Calculated properties

Crystal, Space group, Case, Method, Remark, Result
Co2Fe2Mn2SiSn, "P-4m2, #115", -, HSE03, -, density of states within about 0.4 eV of the Fermi level 0.529 states/eV per atom; spin polarisation near the Fermi level -50.19 %; largest spin moment on one atom 3.496 μB
Pt2S2SeTe, Cm, "neutral Se-on-Te antisite (site 2 of 2), 36-atom cell", rev-vdW-DF2, -, density of states within about 0.4 eV of the Fermi level 0.207 states/eV per atom
Ag3Al2La, "P6/mmm, #191", -, r2SCAN+D3(BJ), -, density of states within about 0.4 eV of the Fermi level 0.526 states/eV per atom
L12 Pt3Ti, "Pm-3m, #221", "scandium substituting for platinum, 8.33% Sc substitution", OFR2, doubtful, density of states within about 0.4 eV of the Fermi level 0.827 states/eV per atom
LaAuGe, P-6m2, "Zn substituting for Ge, 1 in 12", DFT-HSE06, -, density of states within about 0.4 eV of the Fermi level 0.466 states/eV per atom
AlAu2, "Fmmm, #69", -, DFT-r2SCAN, -, density of states within about 0.4 eV of the Fermi level 0.215 states/eV per atom
AsMnNi14, "P4/mmm, #123", -, BEEF-vdW, -, density of states within about 0.4 eV of the Fermi level 1.318 states/eV per atom; spin polarisation near the Fermi level -45.58 %; largest spin moment on one atom 3.290 μB
Hf5Si4, "P6_3/mcm, #193", "arsenic substituting for silicon (8-fold site), 4.17% As substitution", DFT-PBEsol, -, density of states within about 0.4 eV of the Fermi level 0.431 states/eV per atom
AlRh7, "Fm-3m, #225", -, DFT-HSE06, -, density of states within about 0.4 eV of the Fermi level 0.638 states/eV per atom
PdS2V, "P-6m2, #187", "neutral palladium vacancy, supercell of 36 atoms", DFT-r2SCAN, -, density of states within about 0.4 eV of the Fermi level 0.626 states/eV per atom
S2Se5TeZr4, "P3m1, #156", -, GFN1-xTB (tight binding), -, density of states within about 0.4 eV of the Fermi level 0.945 states/eV per atom
Ta2NbWSe8, Pmm2, "Bi substituting for Se (next to 1 Ta and 2 W), 1 in 16", rev-vdW-DF2, -, density of states within about 0.4 eV of the Fermi level 0.588 states/eV per atom
Mo4NbTa3, "P4/mmm, #123", "hafnium substituting for niobium, substitution level 1/4", r2SCAN+SOC, -, density of states within about 0.4 eV of the Fermi level 0.773 states/eV per atom
B2 TiRu, Pm-3m, "Mn substituting for Ru, 1 in 16", AM05, "doubtful: the average over energy may be far from the value at the Fermi level itself, and can even change the other way", density of states within about 0.4 eV of the Fermi level 0.292 states/eV per atom
AgLa4Zn3, "P4/mmm, #123", "yttrium substituting for lanthanum (next to 4 Ag, 6 La and 4 Zn), substitution level 1/16", DFT (LDA), -, density of states within about 0.4 eV of the Fermi level 0.949 states/eV per atom
PtNiAgAl3, P3m1, -, vdW-DF3-opt1, -, density of states within about 0.4 eV of the Fermi level 0.362 states/eV per atom
NbW3S2Se6, Imm2, "Al substituting for W (next to 6 Se), 1 in 6", r2SCAN+D3(BJ), -, density of states within about 0.4 eV of the Fermi level 0.496 states/eV per atom
O5PW, "C2/c, #15", "nitrogen substituting for oxygen (site 1 of 3), substitution level 1/20", HSE12, -, density of states within about 0.4 eV of the Fermi level 0.175 states/eV per atom
MoPt4V, "Pmmm, #47", -, DFT-r2SCAN, -, density of states within about 0.4 eV of the Fermi level 0.632 states/eV per atom
V2MoFe, P4/mmm, "neutral V-on-Fe antisite, 32-atom cell", DFT-r2SCAN, -, density of states within about 0.4 eV of the Fermi level 0.628 states/eV per atom
MoN6W5, "P3m1, #156", "neutral nitrogen vacancy (site 2 of 6), supercell of 48 atoms", DFT-r2SCAN, -, density of states within about 0.4 eV of the Fermi level 0.645 states/eV per atom
TaTiNb2Zn12, I4/mmm, -, HSEsol, -, density of states within about 0.4 eV of the Fermi level 0.349 states/eV per atom
PPt5Ti, "P4/mmm, #123", -, optB88-vdW, -, density of states within about 0.4 eV of the Fermi level 0.622 states/eV per atom
AlGa3La2Y2, "P-4m2, #115", -, DFT-PBEsol, -, density of states within about 0.4 eV of the Fermi level 0.519 states/eV per atom; energy of mixing from LaYAl2 and LaYGa2 in the Fm-3m structure 5.310 meV/atom